Task: estimate the r²SCAN+rVV10 result for Cu₂CrCl₆ (R3).
Answer: average DOS within approximately ±0.2 eV of the Fermi level 0.894 states/eV per atom, spin polarisation in the vicinity of the Fermi level -73.31 % and maximum spin magnetic moment on a single atom 2.940 Bohr magnetons

Task: estimate the DFT (PBEsol) result for Fe₄Al₃ (I4/mmm).
Answer: average DOS within approximately ±0.2 eV of the Fermi level 0.678 states/eV per atom, spin polarisation in the vicinity of the Fermi level -21.21 % and maximum spin magnetic moment on a single atom 2.077 Bohr magnetons

Q: What does MS-B86bl give for ZnSnAs₂ (Cm)?
A: The average DOS within approximately ±0.2 eV of the Fermi level is 0.049 states/eV per atom.

Task: estimate the hybrid DFT (HSE06) result for Ta₂Ti₂Cu₃ (P3m1).
Answer: average DOS within approximately ±0.2 eV of the Fermi level 0.810 states/eV per atom

Task: estimate the DFT (PBEsol) result for Nb₂Ni (Fmmm) (lattice fixed to that of Nb₂Pd).
Answer: average DOS within approximately ±0.2 eV of the Fermi level 0.945 states/eV per atom and mean Fermi speed 4.018 10⁵ m/s

Task: estimate the LDA (VWN) result for Ca₅Au₄Mg (P4/mmm).
Answer: average DOS within approximately ±0.2 eV of the Fermi level 0.698 states/eV per atom

Task: estimate the r²SCAN+rVV10 result for SnSiTe₃ (P3̄1m) ((0001) in-plane biaxial strain of +0.75%).
Answer: average DOS within approximately ±0.2 eV of the Fermi level 0.393 states/eV per atom, strain-induced change in total energy 0.776 meV atom⁻¹ and mean in-plane normal stress in the tension-positive convention 0.546 GPa

Task: estimate the hybrid DFT (HSE06) result for LaCoH₅ (Immm) (8 GPa) (remark: doubtful: the k-mesh, or the interpolation on it, may be too coarse).
Answer: average DOS within approximately ±0.2 eV of the Fermi level 0.051 states/eV per atom